Computed values

Q: What does PBEsol give for a Nb-for-Hf substitution in HfMoN₂ in P6̄m2, #187 (1 out of 9)?
A: The electronic density of states near the Fermi level (within about 0.4 eV) is 0.301 states/eV per atom.

Task: estimate the PBEsol result for the neutral Sc vacancy in Li₂ScAg₂ in C2/m, #12 (supercell of 30 atoms).
Answer: electronic density of states near the Fermi level (within about 0.4 eV) 0.502 states/eV per atom

Q: What does LDA give for a Sb-for-Fe substitution in CdI2-type FeBr₂ (x_Sb = 25%)?
A: The electronic density of states near the Fermi level (within about 0.4 eV) is 0.895 states/eV per atom, the spin polarization near the Fermi level is -99.39 %, the net μ_spin per cell is 11 μ_B and the maximum atom-resolved spin moment is 3.256 μ_B.

Q: What does PBEsol give for BaTaO₃ in Pm3̄m, #221?
A: The electronic density of states near the Fermi level (within about 0.4 eV) is 0.225 states/eV per atom.

Task: estimate the PBE result for a Sb-for-Se substitution (next to 3 Nb) in NbWS₂Se₂ in P3m1, #156 (1 out of 8).
Answer: electronic density of states near the Fermi level (within about 0.4 eV) 0.344 states/eV per atom

Task: estimate the PBE result for Al3N2As in Imm2.
Answer: electronic density of states near the Fermi level (within about 0.4 eV) 0.132 states/eV per atom

Q: What does revTPSS give for the neutral Ti self-interstitial in Ti in Fm3̄m, #225 (supercell of 27 atoms)?
A: The electronic density of states near the Fermi level (within about 0.4 eV) is 1.534 states/eV per atom.

Task: estimate the r²SCAN+rVV10 result for neutral Se on the Te site (next to 3 W) in NbWSe₂Te₂ in P3m1, #156 (supercell of 24 atoms).
Answer: electronic density of states near the Fermi level (within about 0.4 eV) 0.421 states/eV per atom

Task: estimate the PBEsol result for an As-for-Si substitution in A15 V₃Si in Pm3̄n, #223 (x_As = 25%) (remark: doubtful).
Answer: electronic density of states near the Fermi level (within about 0.4 eV) 1.062 states/eV per atom

Q: What does PW91 give for a Ge-for-In substitution in half-Heusler LiInSn in F4̄3m, #216 (1 out of 8)?
A: The electronic density of states near the Fermi level (within about 0.4 eV) is 0.187 states/eV per atom.

Q: What does PBEsol give for a Nb-for-Re substitution (next to 3 As, 3 Re and 3 S) in Re₄As₆S₃ in R3m, #160 (1 out of 8)?
A: The electronic density of states near the Fermi level (within about 0.4 eV) is 0.278 states/eV per atom.

Task: estimate the PBEsol result for Co3NiSi4 in P21.
Answer: electronic density of states near the Fermi level (within about 0.4 eV) 0.364 states/eV per atom

Q: What does optB88-vdW give for O substituting for N (next to 4 Hf and 2 Ti) in Hf3TiN4 in Pm-3m (1 in 16)?
A: The electronic density of states near the Fermi level (within about 0.4 eV) is 0.374 states/eV per atom.

Q: What does LDA give for PdPt3 in Pm-3m (remark: doubtful)?
A: The electronic density of states near the Fermi level (within about 0.4 eV) is 1.450 states/eV per atom.

Q: What does LDA give for Ti₃N₂ in R3̄c, #167?
A: The electronic density of states near the Fermi level (within about 0.4 eV) is 0.524 states/eV per atom.

Task: estimate the SCAN result for neutral Mo on the Ta site in MoTaTe₄ in P6̄m2, #187 (supercell of 24 atoms) (remark: doubtful: the cells may differ in a second way, such as a distortion that only some of them made, so their differences needn't come from the stated change).
Answer: electronic density of states near the Fermi level (within about 0.4 eV) 0.312 states/eV per atom

Task: estimate the r2SCAN result for a Sn-for-Si substitution (8-fold site) in CsEuSi₄ in Pmmm, #47 (1 out of 16).
Answer: electronic density of states near the Fermi level (within about 0.4 eV) 1.019 states/eV per atom, spin polarization near the Fermi level 69.26 %, net μ_spin per cell 27.7 μ_B and maximum atom-resolved spin moment 6.706 μ_B

Task: estimate the rSCAN result for a W-for-vanadium substitution in VTaC₂ in R3̄m, #166 (x_W = 25%).
Answer: electronic density of states near the Fermi level (within about 0.4 eV) 0.385 states/eV per atom

Q: What does PBE+D3(BJ) give for a Sb-for-Se substitution (site 2 of 5) in Pt₃TeSe₅ in P3m1, #156 (1 out of 20)?
A: The electronic density of states near the Fermi level (within about 0.4 eV) is 0.306 states/eV per atom.

Q: What does PBE give for ordered Ta₀.₅Nb₀.₅N in P6̄m2, #187?
A: The electronic density of states near the Fermi level (within about 0.4 eV) is 0.188 states/eV per atom.

Q: What does PW91 give for tetragonal Pt₃Al in P4/mbm, #127?
A: The electronic density of states near the Fermi level (within about 0.4 eV) is 0.540 states/eV per atom.

Task: estimate the PBE result for the (101̄0) face of WN in P6₃mc, #186 (slab thickness = 5.0 Å) (remark: doubtful).
Answer: electronic density of states near the Fermi level (within about 0.4 eV) 0.788 states/eV per atom

Task: estimate the PBEsol result for rocksalt AlAs.
Answer: electronic density of states near the Fermi level (within about 0.4 eV) 0.364 states/eV per atom

Q: What does PBEsol give for the neutral Ni vacancy in C15 CaNi₂ (supercell of 24 atoms)?
A: The electronic density of states near the Fermi level (within about 0.4 eV) is 0.784 states/eV per atom.